DFT results

1. pristine Ru(0001) compared to a-HfO₂ with a surface OH density of 6.7 per nm², initial uptake of MoO2Cl2 after the inhibitor (dimethylamino)trimethylsilane (100 Pa; a layer with a one-molecule gap in each cell wherever it stays), precursor partial pressure 10 Pa: transition-state theory on rev-vdW-DF2//r2SCAN+rVV10 (no better than guessing on published processes) (remark: this method missed its lab check on sticking probabilities; first steps on ideal surfaces, not a film's selectivity; one patch of a glass that a learned potential made; this approach missed its lab check on selectivity; uptake on Ru(0001) may be too high) log10 uptake rate on Ru(0001) minus log10 uptake rate on HfO₂ at 250 °C 0.6